First-principles data

harmonic transition-state theory on optB88-vdW//rev-vdW-DF2 predicts that the splitting of adsorbed SiO into oxygen and silicon adatoms on the aluminum-terminated (110) face of gamma-phase TiAl (remark: the same calculation in rev-vdW-DF2 missed its lab check on barriers; the saddle has no imaginary mode on a rigid slab) has a log10 of the forward rate constant in s⁻¹ (200 °C) of 12.4, a log10 of the forward rate constant in s⁻¹ (300 °C) of 12.5, a log10 of the forward rate constant in s⁻¹ (400 °C) of 12.6, a log10 of the backward rate constant in s⁻¹ (300 °C, per site at unit coverages) of 7.2 and a log10 of the reaction probability per collision from the gas (300 °C) of 0.0.

harmonic transition-state theory on r2SCAN+rVV10//rev-vdW-DF2 predicts that the ZnF(a) → Zn(a) + F(a) dissociation step on the Mo(110) facet (remark: the same calculation in rev-vdW-DF2 missed its lab check on barriers; the saddle is mainly another motion than the bond's breaking) has a log10 of the forward rate constant in s⁻¹ (200 °C) of 11.9, a log10 of the forward rate constant in s⁻¹ (300 °C) of 12.0, a log10 of the forward rate constant in s⁻¹ (400 °C) of 12.1 and a log10 of the backward rate constant in s⁻¹ (300 °C, per site at unit coverages) of 9.0.

harmonic transition-state theory on RPBE//rev-vdW-DF2 predicts that hydrogen abstraction from CH3CH2OH* by acac*, yielding CH3CH2O* and Hacac*, on Rh(111) (Hacac: acetylacetone (enol), acac: acetylacetonate) (remark: a lower minimum lies just before the saddle) has a log10 of the forward rate constant in s⁻¹ (200 °C, per site at unit coverages) of 9.6, a log10 of the forward rate constant in s⁻¹ (300 °C, per site at unit coverages) of 10.0 and a log10 of the forward rate constant in s⁻¹ (400 °C, per site at unit coverages) of 10.3.

harmonic transition-state theory on RPBE//rev-vdW-DF2 predicts that hydrogen transfer to the surface (SiH4* → SiH3* + H*) on Si-terminated C54-TiSi2(111) with an initial Cl adatom density of 10.3 nm⁻² (A = 1.36 nm²) (remark: the surface itself rearranges; the layer rearranges into a lower form than its reference; the layer has a lower arrangement that the search missed; counts from the reactant's rearranged layer; the top may be too high, as its layer is in a higher form than the reactant's; may include a further rebuilding of the surface; the reactant is unbound in this method, so this means little) has a log10 of the forward rate constant in s⁻¹ (200 °C) of -9.9, a log10 of the forward rate constant in s⁻¹ (300 °C) of -6.4 and a log10 of the forward rate constant in s⁻¹ (400 °C) of -3.9.

harmonic transition-state theory on optB88-vdW//rev-vdW-DF2 predicts that the surface reaction RuO2_ads → RuO_ads + O_ads on Ru(0001) with 15.7 × 10¹⁴ cm⁻² of preadsorbed Si (A = 1.02 nm²) (remark: the same calculation in rev-vdW-DF2 missed its lab check on clean surfaces' barriers; the layer is metastable; no saddle was found on the path) has a log10 of the forward rate constant in s⁻¹ (200 °C) of 12.5, a log10 of the forward rate constant in s⁻¹ (300 °C) of 12.7, a log10 of the forward rate constant in s⁻¹ (400 °C) of 12.9, a log10 of the backward rate constant in s⁻¹ (300 °C, per site at unit coverages) of 9.2 and a log10 of the reaction probability per collision from the gas (300 °C) of 0.0.

harmonic transition-state theory on rev-vdW-DF2 gives Ir(CH2CHCH)(CO)3* → Ir(CO)3* + CH2CHCH* on Al/Ir-terminated IrAl(110) (remark: this method missed its lab check on barriers) a log10 of the forward rate constant in s⁻¹ (200 °C) of 8.1, a log10 of the forward rate constant in s⁻¹ (300 °C) of 8.8, a log10 of the forward rate constant in s⁻¹ (400 °C) of 9.2 and a log10 of the backward rate constant in s⁻¹ (300 °C, per site at unit coverages) of 5.7.

harmonic transition-state theory on r2SCAN+rVV10//rev-vdW-DF2 predicts that the reaction CH2CHNH2* → CHCHNH2* + H* on Al/Ni-terminated NiAl(110) (remark: the same calculation in rev-vdW-DF2 missed its lab check on barriers) has a log10 of the forward rate constant in s⁻¹ (200 °C) of 7.4, a log10 of the forward rate constant in s⁻¹ (300 °C) of 8.3, a log10 of the forward rate constant in s⁻¹ (400 °C) of 8.9, a log10 of the backward rate constant in s⁻¹ (300 °C, per site at unit coverages) of 6.9 and a log10 of the reaction probability per collision from the gas (300 °C) of -0.6.

harmonic transition-state theory on optB88-vdW//rev-vdW-DF2 gives CH3CCH(ads) → CH3CC(ads) + H(ads) on the Ir(111) surface (remark: the same calculation in rev-vdW-DF2 missed its lab check on barriers) a log10 of the forward rate constant in s⁻¹ (200 °C) of 1.0, a log10 of the forward rate constant in s⁻¹ (300 °C) of 3.3, a log10 of the forward rate constant in s⁻¹ (400 °C) of 4.9, a log10 of the backward rate constant in s⁻¹ (300 °C, per site at unit coverages) of 6.4 and a log10 of the reaction probability per collision from the gas (300 °C) of 0.0.

harmonic transition-state theory on optB88-vdW//rev-vdW-DF2 gives the reaction AlH(CH3)2I* + Cu* → AlH(CH3)I* + Cu(CH3)* on Al-terminated θ-CuAl2(001) (remark: the same calculation in rev-vdW-DF2 missed its lab check on barriers; the surface itself rearranges; the saddle is only one stage's, and another may be higher; DFT didn't follow the whole path) a log10 of the forward rate constant in s⁻¹ (200 °C, per site at unit coverages) of 5.9, a log10 of the forward rate constant in s⁻¹ (300 °C, per site at unit coverages) of 6.9 and a log10 of the forward rate constant in s⁻¹ (400 °C, per site at unit coverages) of 7.7.

harmonic transition-state theory on r2SCAN+rVV10//rev-vdW-DF2 predicts that CH2N(a) → CH2(a) + N(a) on CoAl(110)-Al/Co (remark: the same calculation in rev-vdW-DF2 missed its lab check on barriers; the slab's lower magnetic state isn't used) has a log10 of the forward rate constant in s⁻¹ (200 °C) of -5.7, a log10 of the forward rate constant in s⁻¹ (300 °C) of -2.4, a log10 of the forward rate constant in s⁻¹ (400 °C) of -0.1 and a log10 of the backward rate constant in s⁻¹ (300 °C, per site at unit coverages) of -3.3.

harmonic transition-state theory on r2SCAN+rVV10//rev-vdW-DF2 predicts that the reaction SiF3* → SiF2* + F* on Si-terminated MnP-type RhSi(011) (axes b < a < c) (remark: the same calculation in rev-vdW-DF2 missed its lab check on barriers) has a log10 of the forward rate constant in s⁻¹ (200 °C) of 10.8, a log10 of the forward rate constant in s⁻¹ (300 °C) of 11.0, a log10 of the forward rate constant in s⁻¹ (400 °C) of 11.2 and a log10 of the backward rate constant in s⁻¹ (300 °C, per site at unit coverages) of 8.0.

harmonic transition-state theory on optB88-vdW//rev-vdW-DF2 predicts that the reaction SiBrCl3* → SiCl3* + Br* on Si-terminated NbSi2(10-12) (remark: the same calculation in rev-vdW-DF2 missed its lab check on barriers) has a log10 of the forward rate constant in s⁻¹ (200 °C) of 8.4, a log10 of the forward rate constant in s⁻¹ (300 °C) of 9.1, a log10 of the forward rate constant in s⁻¹ (400 °C) of 9.6, a log10 of the backward rate constant in s⁻¹ (300 °C, per site at unit coverages) of -1.5 and a log10 of the reaction probability per collision from the gas (300 °C) of -3.0.